Computed values

With DFT-r2SCAN, we obtain for tetragonal CsSrFe₄As₄ [P4/mmm] a calculated bandgap of 0.0 eV. In the lab, CsSrFe4As4 (P4/mmm) shows a band gap of 0 eV (1144, a metal, no gap).
With G₀W₀@HSE06, we obtain for K2PdH6 [Fm-3m] (start: HSE06) a lowest direct QP gap from one-shot GW starting from HSE06 of 6.43 eV and a minimum direct gap minus fundamental gap (G0W0 on HSE06) of 0.16 eV.
With DFT-r2SCAN, we obtain for cubic LiZnN (lithium zinc nitride) [F4̄3m] a density of 4.98 g cm⁻³ and an E_coh per atom of 3.00 eV/atom. Measurements on LiZnN (F-43m) find a density of 4.61 g/cm³ (antifluorite type).
With DFT-PBE, we obtain for Li14Si5 [R3m] a net magnetization of 0.0 Bohr magnetons per atom.
With DFT-HSE06, we obtain for trigonal InTiO₃ [P3̄1m] a calculated direct band gap of 4.08 eV and a density of 4.52 g cm⁻³.
Calculations on Be3SiB2 [I-42d] with r2SCAN+rVV10 yield a calculated bandgap of 0.2 eV.
Calculations on trigonal BiIn₂Te₂ [P3̄m1] with r2SCAN+rVV10 yield a cell volume per atom of 37 A^3/atom.
Calculations on triclinic Sr₂Sn(Se₄)(OH)₆·6H₂O [P1̄] with r2SCAN+rVV10 yield a calculated bandgap of 0.8 eV.
Calculations on cubic KGeCl₃ (potassium germanium chloride) [P2₁3] with r2SCAN+rVV10 yield a density of 2.30 g cm⁻³, a formation energy ΔEcp relative to the most competing phases of 45 meV/atom and an E_coh per atom of 3.28 eV/atom.
Calculations on orthorhombic EuRh₄BH₂ [Cmmm] with DFT-r2SCAN yield a bulk modulus K of 151 GPa.
With DFT-r2SCAN, we obtain for orthorhombic LiCaSb [Pnma] a formation energy per atom of -1.1 eV/atom.
Calculations on triclinic (POCl₃)(PO₂Cl₃) [P1] with r2SCAN+D4 yield a cell volume per atom of 24 A^3/atom.
With DFT-r2SCAN, we obtain for rhombohedral Ba₈PdTe₅O₂₄ [R3m] a calculated direct band gap of 1.07 eV.
With DFT-r2SCAN, we obtain for orthorhombic Y₂Co₃ [Cmce] a net magnetization of 0.0 Bohr magnetons per atom.
With DFT-HSE06, we obtain for cubic Na₃AcO₃ [Pm3̄m] a calculated direct band gap of 1.72 eV.
Calculations on monoclinic Cu₂SnTe₃ [Cc] with r2SCAN+rVV10 yield a calculated bandgap of 0.0 eV.
Calculations on monoclinic Lu₂MnFeO₆ [P2₁/c] with r2SCAN+U yield a maximum spin polarization of the current over all directions of 0.0 %, a maximum altermagnetic splitting ΔE_max of 0.00 eV, an average AM spin splitting of 0.000 eV and a stabilization energy of the best altermagnetic state over the best non-altermagnetic state of 0.0 meV per magnetic atom.
With DFT-PBE, we obtain for ScIrSi [Pnma] a net magnetization of 0.0 Bohr magnetons per atom.
Calculations on cubic K₂Cu₃SiF₁₂ [Pn3̄m] with r2SCAN+rVV10 yield a cell volume per atom of 13 A^3/atom.
With r2SCAN+U, we obtain for tetragonal KNaO [P4/nmm] a cell volume per atom of 16 A^3/atom.
Calculations on rhombohedral TlBiCd₃Te₅ [R3m] with r2SCAN+rVV10 yield a density of 6.57 g cm⁻³ and an E_coh per atom of 2.55 eV/atom.
With DFT-r2SCAN, we obtain for Li4SnS4 [I41/amd] a cell volume per atom of 19 A^3/atom.
With r2SCAN+rVV10, we obtain for NbOsSb [F-43m] a G-modulus of 81 GPa and an elastic modulus (E) of 213 GPa.
Calculations on orthorhombic ZnCN₂ (zinc cyanamide) [Fdd2] with r2SCAN+rVV10 yield a bulk modulus K of 73 GPa.
With DFT-r2SCAN, we obtain for orthorhombic TiCrBN [Cmcm] a formation energy per atom of -1.2 eV/atom.
With DFT-HSE06, we obtain for orthorhombic RbTlSe [Pnma] a calculated direct band gap of 2.13 eV.
With DFT-r2SCAN, we obtain for hexagonal Hf₄Al₃ [P6/mmm] (without spin polarization) a cell volume per atom of 19 A^3/atom.
Calculations on MnCr2O6 [P42/mnm] with r2SCAN+rVV10 yield a maximum on-site magnetic moment of 2.55 Bohr magnetons, a Js of 0.98 T, a magnitude of the spin polarisation P at the Fermi energy of 100 % and a FM stabilisation energy against the most favourable competing order of 13.7 meV per magnetic atom.
With PBEsol+DMFT at 600 K, we obtain for rhombohedral MnTcO₃ [R3c] (double counting: following, kelvin: 600) a magnetic-ion contribution to the states at the poorer edge of that gap of 72 %.
Calculations on triclinic ZnNi₅O₈ [P1] with r2SCAN+U yield a net magnetization of 0.1 Bohr magnetons per atom.
With DFT-HSE06, we obtain for BaLu2ZnO5 [Pnma] a formation energy per atom of -3.0 eV/atom.
With DFT-HSE06, we obtain for cubic LiCu₃I₄ [P4̄3m] a calculated bandgap of 3.2 eV.